Calculations on rock-salt TiN [Fm-3m] (+3% uniaxial strain along [001], other dimensions held) with GFN1-xTB (tight binding) (remark: without LO-TO splitting) yield a highest optical phonon frequency at Γ of 279 cm⁻¹. With MACE-MPA-0 (machine-learned potential), we obtain for VF2 [P42/mnm] (-0.5% biaxial strain in the (001) plane) (remark: without LO-TO splitting) a highest optical phonon frequency at Γ of 429 cm⁻¹. Calculations on HfZr2VO8 [Pmm2] with MACE-MPA-0 (machine-learned potential) (remark: without LO-TO splitting) yield a highest optical phonon frequency at Γ of 656 cm⁻¹. Calculations on CdHg3Se4 [P-43m] (-1.5% biaxial strain in the (001) plane) with LDA (remark: without LO-TO splitting) yield a highest optical phonon frequency at Γ of 192 cm⁻¹.